Calculated properties

amorphous InGaZnO4 with 6.9 OH per nm², band of the rock of CH3 bonded to Al (2 modes per cell) at the reacting site before the step O-AlMe(OiPr)* + H2O → O-Al(OH)(OiPr)* + CH4 (earlier: AlMe2(OiPr) monomer binds at O-H and loses Me as CH4), 1.2 nm² cell by PBEsol (remark: such values missed their lab check in r2SCAN+rVV10; one small patch, and a learned potential made the glass) -> harmonic wavenumber (intensity-weighted mean) 645 cm-1
fluorinated (111)-oriented slab of bixbyite In2O3 with 3.4 × 10¹⁴ fluorine atoms per cm², ligand transfer F* + Zn(CH3)2 → CH3* + ZnF(CH3), which hands CH3 to a top In atom (originally bonded to 3 O and 3 F), in-plane supercell area: 1.78 nm2 by r²SCAN+rVV10 (remark: the reagent may bind far more strongly at the surface's O) -> zero-point correction to the activation barrier (from the adsorbed state) -0.01 eV, zero-point correction to the adsorption energy before reaction 0.04 eV
bare β-Ga2O3(010), surface Ga atom (bonded to 3 O, and to Cl of the adsorbate; level with the adsorbate-free surface's top heavy atom) beside reacted Cl2 (split into Cl (on O) and Cl (on Ga)), coverage 0.73 per nm² by r²SCAN ΔSCF on r²SCAN+rVV10 geometries (remark: its lab check passed, but had no case like this; the surface is metastable, as it has a lower form; its calibration, in a metal, may not carry over; other products may be lower) -> core-level Ga 2p3/2 binding energy (from the vacuum level of the adsorbate-free surface, calibrated to one measured line) 1124.16 eV
gaseous Cu(acac)(NMe3), name: (acetylacetonato)(trimethylamine)copper by ωB97M-V//ωB97X-D3(BJ) -> Cu 3d share of the orbital emptied by vertical ionization 57 %, O 2p share of the orbital emptied by vertical ionization 24 %, Cu 4s share of the orbital emptied by vertical ionization 7 %, root-mean-square radius of the orbital emptied by vertical ionization 1.6 Å
4H-SiC (P63mc) with a substitutional Zn concentration of 1.3×10²¹/cm³ (2.78% of C lattice sites), ordered array of neutral impurities on hexagonal (h) sites, 4 nearest-neighbor Si, pure host's r2SCAN lattice, local symmetry 3m, spin-orbit coupling neglected by LAK on r²SCAN geometries (remark: not checked against measurements; another form is close in energy, and other methods may prefer it; other states lie between the host-like edges) -> theoretical change in the band gap on doping (between the host-like band edges) 0.187 eV
SiO2-on-Si3N4 structure, Si atom (bonded to 3 O at 1.63 to 1.65 Å and 1 N at 1.71 Å; 0.0 Å from the defect's centre; 1.0 Å into the amorphous Si3N4 from the interface) at a regular Si atom (as a self-trapping site) (charge -2; 1.0 Å into the amorphous Si3N4 from the interface) in a stack by HSE06 ΔSCF (remark: atoms' shifts narrowly missed their lab check; one small model of the interface; a lower structure may be missing; the frozen core made Si's shifts 12% too large in test molecules) -> core-level Si 2p binding-energy shift (relative to the same atom without the defect) -1.27 eV
m-HfO2, (S_O–C_O) defect complex, lowest-energy structure taken separately for each charge by HSE06 (remark: not checked against measurements) -> relaxation volume (charge +1, Fermi level at the valence band top) 6.5 Å³, relaxation volume (charge +1, Fermi level at the conduction band bottom) 6.6 Å³
regular Ge-Ge bond with added NH near the interface of nitrided GeO2 on Ge(001), Ge side of interface 2, d = 1.1 Å by HSE06 (remark: one site in one model; this method missed its lab check) -> isotropic Ge-73 hyperfine coupling of the atom with the most spin (charge state +1) -345.4 MHz
bulk self-diffusion of tungsten by r²SCAN (remark: this method missed its lab check) -> activation energy including any defect formation 5.48 eV
AlCl3 coadsorbed with a pre-existing acetylacetonate adlayer (2.4 acac per nm²) on an Al/Ni-terminated NiAl(110) slab, 1.64 nm² cell, acac: acetylacetonate by rev-vdW-DF2 (remark: this method missed its lab check on clean surfaces; the clean surface's cell may differ in width) -> change in adsorption energy from the clean surface (positive if weaker) -0.05 eV
zinc-blende ZnS (F-43m), Fe on Zn's site by r²SCAN -> unpaired electrons (charge +1) 5, unpaired electrons (charge 0) 4, unpaired electrons (charge -1) 3, local moment on the Fe atom (charge +1, in its PAW sphere) 3.77 μB, local moment on the Fe atom (charge 0, in its PAW sphere) 3.43 μB, local moment on the Fe atom (charge -1, in its PAW sphere) 2.70 μB
amorphous phase of In-Ga-Zn-O with 4:2:3 cation stoichiometry, O atom (neighbours Ga at 1.87 Å (which has 5 O), Zn at 1.97 Å (4 O), In at 2.11 Å (6 O); 3.07 Å from the defect) at an O vacancy (charge 0; the missing O was bonded to 1 In, 1 Ga and 1 Zn; nearest metals In at 1.4 Å, Zn at 1.9 Å, Zn at 2.7 Å, Ga at 3.1 Å and In at 3.4 Å) by r²SCAN with a full core hole (remark: such values missed their lab check; a learned potential made the glass) -> shift of the onset of the O K-edge absorption (relative to the same atom without the defect) -0.22 eV, shift of the centroid of the O K-edge absorption (relative to the same atom without the defect) 0.17 eV
reactant complex of the gas-phase reaction MoCp2 + Si(OOH)(OSiH3)3 → MoH(OOSi(OSiH3)3)Cp2, triplet; second reactant: a molecular model of a hydroperoxide; surface modeled: silica by r²SCAN-D4//ωB97X-D3(BJ) (remark: not checked against measurements) -> enthalpy at 298 K relative to the separated reactants -46.3 kJ/mol
the aqueous oxidation of the Si-H bond of SiH2(OH)-H by H2O2, 3 further explicit waters, etchant at 1 mol/L, multistep oxidation by LC-ωPBE-D3(BJ)/SMD//B3LYP-D4 (remark: this method missed its lab check) -> Gibbs energy of the reactant complex relative to the separated reactants (25 °C) 24.4 kJ/mol, Gibbs energy of the intermediate relative to the separated reactants (adduct, 25 °C) 75.2 kJ/mol, Gibbs energy of the second transition state relative to the separated reactants (H-O forms, Si-H breaks, O-O breaks and H transfer, 25 °C) 127.3 kJ/mol, Gibbs energy of the product complex relative to the separated reactants (25 °C) -426.1 kJ/mol
gaseous SnCl4, name: tin tetrachloride by binary-encounter-Bethe (BEB) theory on G0W0 levels//ωB97X-D3(BJ) (remark: this method missed its lab check) -> peak total electron-impact ionization cross section 16.3 Å²
α-cristobalite SiO2(101) with 4.9 single silanols per nm², O atom (in C9H22O4V; bonded to C and V; one of 3 alike) of the adsorbed product of the step O-H* + VO(OiPr)3 → O-V(OH)(OiPr)3*, coverage 0.61 per nm² by HSE06 ΔSCF on r²SCAN+rVV10 geometries (remark: not checked against measurements; the product may have lower forms) -> core-level O 1s binding-energy shift (relative to O bonded to C and V in gaseous VO(OiPr)3) 0.42 eV
gaseous MgCp(OSiMe3), name: (cyclopentadienyl)(trimethylsiloxo)magnesium by binary-encounter-Bethe (BEB) theory on Hartree-Fock orbitals with an ωB97M-V threshold (remark: not checked against measurements) -> electron-impact ionization rate coefficient (Maxwellian electrons, kT = 2 eV) 7.3e-16 m³/s, electron-impact ionization rate coefficient (Maxwellian electrons, kT = 3 eV) 5.5e-15 m³/s, electron-impact ionization rate coefficient (Maxwellian electrons, kT = 5 eV) 3.5e-14 m³/s, electron-impact ionization rate coefficient (Maxwellian electrons, kT = 10 eV) 1.8e-13 m³/s
reactant complex of the gas-phase oxygen transfer Ir(hfac)(CO) + N2O → IrO(hfac)(CO) + N2, singlet; hfac: hexafluoroacetylacetonate by PW6B95-D3(BJ)//ωB97X-D3(BJ) (remark: not checked against measurements; strong spin-orbit coupling is left out) -> enthalpy at 298 K relative to the separated reactants -141.5 kJ/mol
interstitial H near the Si(111)/SiO2 interface, d = 3.4 Å from interface 1 into a-SiO2, bonding: 1 O (q = +1), 1 Si (q = -1) by r²SCAN (remark: one site in one model; one charge is only metastable; includes a wider rearrangement of the stack; its rebonding leaves an atom further out short of a bond; the same calculation in HSE06 missed its lab check) -> transition level above valence band of Si (+1/-1) 0.77 eV
β-Si3N4(0001) with NH2 at 6.0 × 10¹⁴ cm⁻² and NH at 6.0 × 10¹⁴ cm⁻², reaction N-SiH2I* + NH2 → N-SiH2(NH2)* + I (ligand's substitution by a radical; following N-H* + SiH2I2 → N-SiH2I* + HI; the grafted Si is bonded to one NH of the surface), computational cell spanning 1.50 nm^2 by r²SCAN+rVV10 (remark: not checked against measurements; the products apart lie too high, without the free I atom's spin-orbit coupling) -> reaction energy (from the separated reactants to the separated products) -0.90 eV, desorption energy of the gaseous product 0.47 eV
α-Al2O3(0001) (hydroxylated, bridging OH: 15.3 nm⁻²), band of the bend of CH bonded to two C and Ru (mixed with the C-C stretch of CH bonded to two C and Ru; umbrella of CH3 bonded to C; the highest in wavenumber of 5 such; 2 modes per cell) at the reacting site after the step O-H* + Ru(EtCp)2 → O-Ru(EtCp)* + EtCpH, slab model with a cell area of 1.4 nm² by rev-vdW-DF2 (remark: not checked against measurements; the product may have lower forms) -> infrared intensity (per cell, field normal to the surface) 0.3 km/mol
argutite (GeO2), Mn_Ge, charge 0, spin 3/2, about D2h symmetry, nucleus: O with 2 Ge at 1.88 Å and 1 Mn at 1.91 Å, 1.91 Å from the atom with the most spin, mean of 2 alike by r²SCAN on HSE06 geometries -> quadrupole coupling eQVzz/h of ¹⁷O 7.79 MHz, net spin on the atom (in its Voronoi cell) 0.014 electrons
CrF3(01-12) at its fivefold site, reaction Cr(Me2amd)* + 2 F* → Cr vacancy + CrF2(Me2amd)(g) (Me2amd = N,N'-dimethylacetamidinate) at a top Cr atom (originally bonded to 5 F), 1.27 nm² cell by rev-vdW-DF2//r²SCAN+rVV10 (remark: not checked against measurements; includes a rearrangement of the surface; its electronic state is in doubt) -> desorption energy of the etch product 6.14 eV
reaction Ru(tmm)(CO)3* → Ru(CH2C(CH)CH2)(CO)3* + H* on Al-terminated RuAl(100) precovered with 5.0 C2H5 per nm², 1.61 nm² cell, tmm: trimethylenemethane by r²SCAN+rVV10//rev-vdW-DF2 (remark: the same calculation in rev-vdW-DF2 missed its lab check on clean surfaces' barriers) -> activation barrier from the adsorbed reactant 2.49 eV, energy of the transition state relative to the gas-phase reactant 2.07 eV